Calculated properties

## amorphous indium gallium zinc oxide with an atomic ratio of In:Ga:Zn = 1:3:6, O atom (bonded to 1 Ga and 3 Zn; 2.78 Å from the defect) at interstitial H (charge -1; as H on metal; nearest metals Zn at 1.7 Å, Zn at 1.8 Å, Zn at 1.9 Å, Zn at 2.4 Å and Ga at 3.1 Å)
DFT (r2SCAN) results
remark: such values missed their lab check; a learned potential made the glass; usually not the lowest form at this charge; includes a lasting rearrangement of the glass
quadrupole coupling C_Q of ¹⁷O: -3.12 MHz
field-gradient asymmetry η: 0.04

## amorphous indium gallium zinc oxide with an atomic ratio of In:Ga:Zn = 2:3:1, O atom (bonded to 1 In and 2 Ga; to 2 In and 2 Ga without the defect; 3.48 Å from the defect) at interstitial H (charge -1; as a hydroxyl; nearest metals Zn at 2.3 Å, Zn at 2.4 Å, Ga at 2.5 Å, Ga at 2.6 Å and Zn at 2.7 Å)
DFT (r2SCAN) results
remark: such values missed their lab check; a learned potential made the glass; metals trap two of the electrons, and in HSE06 such forms are almost never as stable as charge +1
quadrupole coupling C_Q of ¹⁷O: 4.56 MHz
field-gradient asymmetry η: 0.58

## amorphous In-Ga oxide (In:Ga = 2:1), O atom (bonded to 1 In and 2 Ga at 1.92 to 2.06 Å), defect-free, quenched sample 5
DFT (r2SCAN) results
remark: such values missed their lab check; a learned potential made the glass
quadrupole coupling C_Q of ¹⁷O: 6.20 MHz
field-gradient asymmetry η: 0.20

## amorphous In-Ga oxide (In:Ga = 1:5), O atom (bonded to 1 In and 2 Ga at 1.84 to 2.12 Å), defect-free, quenched sample 4
HSE06 on r2SCAN geometries results
remark: such values missed their lab check; a learned potential made the glass
quadrupole coupling C_Q of ¹⁷O: 5.59 MHz

## amorphous indium gallium zinc oxide with an atomic ratio of In:Ga:Zn = 2:1:3, O atom (of a hydroxyl; neighbours In at 2.16 Å (which has 6 O), Zn at 2.21 Å (5 O), In at 2.27 Å (6 O); H at 0.993 Å; 0.99 Å from the defect) at interstitial H (charge -1; as a hydroxyl; nearest metals Zn at 2.4 Å, Ga at 2.4 Å, In at 2.6 Å, In at 2.8 Å and Zn at 3.0 Å)
LAK on r2SCAN geometries results
remark: such values missed their lab check; a learned potential made the glass; metals trap two of the electrons, and in HSE06 such forms are almost never as stable as charge +1; the sign means little, as η is near 1
quadrupole coupling C_Q of ¹⁷O: -4.89 MHz
field-gradient asymmetry η: 0.74

## amorphous In-Ga oxide (In:Ga = 1:2), O atom (bonded to 1 In and 2 Ga; 2.33 Å from the defect) at an O vacancy (charge +2; the missing O was bonded to 1 In and 2 Ga; nearest metals Ga at 2.0 Å, Ga at 2.1 Å, In at 2.2 Å, Ga at 3.3 Å and Ga at 3.5 Å)
DFT (r2SCAN) results
remark: such values missed their lab check; a learned potential made the glass
quadrupole coupling C_Q of ¹⁷O: 6.09 MHz
field-gradient asymmetry η: 0.37

## amorphous indium gallium zinc oxide with an atomic ratio of In:Ga:Zn = 3:1:1, O atom (bonded to 3 In; 2.79 Å from the defect) at an O vacancy holding one H (charge -1; as H on metal; the missing O was bonded to 2 In, 1 Ga and 1 Zn; nearest metals Zn at 2.0 Å, Ga at 2.1 Å, In at 2.3 Å, In at 2.5 Å and In at 3.2 Å)
HSE06 on r2SCAN geometries results
remark: such values missed their lab check; a learned potential made the glass; it may ionize in a larger cell; metals trap two of the electrons, and in HSE06 such forms are almost never as stable as charge +1
quadrupole coupling C_Q of ¹⁷O: 5.81 MHz

## amorphous In-Ga-Zn oxide (In:Ga:Zn = 5:1:3), O atom (bonded to 1 In, 1 Ga and 1 Zn at 1.79 to 2.10 Å), defect-free, quenched sample 5
DFT (r2SCAN) results
remark: such values missed their lab check; a learned potential made the glass
quadrupole coupling C_Q of ¹⁷O: 4.48 MHz
field-gradient asymmetry η: 0.35